Within PET-OMat-S (machine-learned potential), the (110) surface of Pt3Sn4 (space group C2/m) (8.0 Å film) is found to have a surface energy of 0.88 J/m2.